DFT results

Formula	Space group	System	Theory	Remark	Result
monoclinic Ag10PtPd	#12	-	EAM (force field)	-	shear modulus (Hill average) 36.06 GPa; Young's modulus (Hill average) 97.40 GPa; highest zone-centre vibration of the computed cell 190.6 cm⁻¹; energy of mixing from PdAg5 and PtAg5 in the Cmmm structure 3.984 meV/atom; Poisson's ratio (Hill average) 0.351; longitudinal speed of sound in a polycrystal 3.674 km/s
hexagonal niobium monosulfide	#187	+1% biaxial strain parallel to (10-10)	rev-vdW-DF2	-	lowest optical phonon at the zone centre (negative if imaginary) 343.1 cm⁻¹
rhombohedral Na2SiSeO6	#146	-	SevenNet-0 (machine-learned potential)	-	elastic constant C44 24.08 GPa; Poisson's ratio (Hill average) 0.276; longitudinal speed of sound in a polycrystal 6.434 km/s; transverse speed of sound in a polycrystal 3.579 km/s; elastic Debye temperature 533.1 K
orthorhombic CSi5	#44	-	HSE06 hybrid DFT	doubtful	calculated smallest direct gap 0.314 eV
tetragonal Zn4BeS5	#119	-1.2% biaxial strain parallel to (001)	DFT (PBEsol)	without LO-TO splitting	top optical phonon 572 cm-1
SnPb4Se2Te3	R3m	-	DFT (PBEsol)	-	elastic Debye temperature 200.3 K
BeZn3STe3	R3m	-	r2SCAN meta-GGA	-	lowest optical phonon at the zone centre (negative if imaginary) 38.40 cm⁻¹
rhombohedral HgCaI2	#166	-	r2SCANh	-	calculated band gap 4.26 eV